{"compound": "Sc-doped tetragonal (P42/nmc) HfO2 with Sc on 6.25% of cation sites and compensating vacancies on 1.56% of O sites", "system": "film constrained in plane to the (111) net of the polar phase, biaxially strained by 0%, own lowest-energy orientation, alloy modeled by one Hf30Sc2O63 SQS", "method": "DFT-PBEsol", "remark": "the same calculation in r2SCAN+rVV10 missed its lab check; the tetragonal cell is distorted, and is tetragonal only on average", "mean static permittivity (at fixed strain)": 29.7, "static permittivity normal to the film (at fixed strain, with its fourfold axis at about 55° to the film's normal)": 27.3, "lowest principal static permittivity (at fixed strain)": 22.1, "middle principal static permittivity (at fixed strain)": 28.6, "highest principal static permittivity (at fixed strain)": 38.4}
{"compound": "perovskite SrTiO3:Zr (1 Zr_Ti per 4 f.u.)", "system": "single-domain (001) thin film, +3% in-plane biaxial strain, P1 structure, pseudocubic notation with a ≤ b, 0 K, strain held fixed", "method": "r2SCAN+rVV10 with PBEsol's Born charges and ε∞", "remark": "this method missed its lab check; a very soft mode makes the permittivity uncertain normal to the film; for one orientation of the dopants; the cell is polar, so this may be a frozen ferroelectric's response; its symmetry isn't settled; omits the quantum motion that keeps real SrTiO3 non-polar", "mean static permittivity": 149, "static permittivity normal to the film": 344, "static permittivity along a": 50.8, "static permittivity along b": 52.4, "static permittivity along c": 344}
{"compound": "polar orthorhombic Hf0.5Zr0.5O2 with both Si substitution (6.25% of cation sites) and uncompensated O-site vacancies (1.56% of O sites)", "system": "fully relaxed, single Hf15Zr15Si2O63 SQS", "method": "DFT (LDA)", "remark": "not checked against measurements", "mean static permittivity (at fixed strain)": 25.8, "mean optical permittivity": 5.31, "static permittivity along the long axis a (at fixed strain)": 19.2, "static permittivity along b (at fixed strain)": 27.2, "static permittivity along the polar axis c (at fixed strain)": 31.0}
{"compound": "monoclinic HfO2, space group P21/c, doped with calcium (3.12% of cation sites) and containing 1.56% compensating oxygen vacancies", "system": "film constrained in plane to the (111) net of the polar phase, biaxially strained by -1%, own lowest-energy orientation, alloy modeled by one Hf31CaO63 SQS", "method": "DFT (LDA)", "remark": "not checked against measurements; the monoclinic phase is strongly distorted", "mean static permittivity (at fixed strain)": 21.1, "static permittivity normal to the film (at fixed strain, with its long axis at about 55° to the film's normal, its twofold axis at about 55° to the film's normal and the normal within its acute angle)": 19.7, "mean optical permittivity": 4.91, "lowest principal static permittivity (at fixed strain)": 15.3, "middle principal static permittivity (at fixed strain)": 20.4, "highest principal static permittivity (at fixed strain)": 27.6}
{"compound": "tetragonal (P42/nmc) HfO2 with In on 3.12% of the cation sites and Ta on 3.12% of the cation sites", "system": "stress-free, one quasi-random Hf30InTaO64 cell", "method": "DFT (LDA)", "remark": "the same calculation in r2SCAN+rVV10 missed its lab check; the cell is held, and may deform if free; linear only in small fields; functionals disagree widely", "mean static permittivity (at fixed strain)": 83.2, "lowest principal static permittivity (at fixed strain)": 18.2, "middle principal static permittivity (at fixed strain)": 106.3, "highest principal static permittivity (at fixed strain)": 125.2}
{"compound": "tetragonal (P42/nmc) ZrO2 co-doped with 12.5 at.% Y and 6.25 at.% W (cation basis)", "system": "fully relaxed, single Zr26Y4W2O64 SQS", "method": "hybrid DFT (HSE06)", "remark": "the same calculation in r2SCAN+rVV10 missed its lab check; the tetragonal cell is distorted, and is tetragonal only on average", "mean static permittivity (at fixed strain)": 38.4, "lowest principal static permittivity (at fixed strain)": 22.8, "middle principal static permittivity (at fixed strain)": 41.1, "highest principal static permittivity (at fixed strain)": 51.3}
{"compound": "Ba-doped tetragonal (P42/nmc) Hf0.5Zr0.5O2 with Ba on 3.12% of cation sites and compensating vacancies on 1.56% of O sites", "system": "film constrained in plane to the (001) net of the polar phase, biaxially strained by -1%, own lowest-energy orientation, alloy modeled by one Zr16Hf15BaO63 SQS", "method": "r2SCAN+rVV10", "remark": "this method missed its lab check; the tetragonal cell is distorted, and is tetragonal only on average", "mean static permittivity (at fixed strain)": 32.8, "static permittivity normal to the film (at fixed strain, with its fourfold axis in the film's plane)": 31.2, "lowest principal static permittivity (at fixed strain)": 30.1, "middle principal static permittivity (at fixed strain)": 32.6, "highest principal static permittivity (at fixed strain)": 35.6}
{"compound": "tetragonal (P42/nmc) phase of ZrO2 with cation-site Sc on 3.12% of cation sites and anion-site F on 1.56% of anion sites", "system": "fully relaxed, single Zr31ScO63F SQS", "method": "DFT (LDA)", "remark": "the same calculation in r2SCAN+rVV10 missed its lab check", "mean static permittivity (at fixed strain)": 40.6, "lowest principal static permittivity (at fixed strain)": 20.3, "middle principal static permittivity (at fixed strain)": 49.6, "highest principal static permittivity (at fixed strain)": 51.8}